{"compound": "Fe-Ni-Ir compound FeNi2Ir3", "space_group": "C2/m", "method": "r²SCAN", "total magnetic moment per atom [Bohr magnetons per atom]": 0.00}
{"compound": "YRhSb", "space_group": "Pnma", "method": "r²SCAN", "elastic tensor component C11 [GPa]": 169, "elastic tensor component C12 [GPa]": 66.0, "elastic tensor component C13 [GPa]": 72.6, "elastic tensor component C22 [GPa]": 198, "elastic tensor component C23 [GPa]": 132, "elastic tensor component C33 [GPa]": 193}